Calculated properties

At the vdW-DF-C09 level, AgLa2Ru (P21/m, monoclinic) shows a mean atomic volume of 24.9 A^3/atom. According to r2SCAN+rVV10, GeSiZr4 (I422, tetragonal) has a mean atomic volume of 19.6 A^3/atom.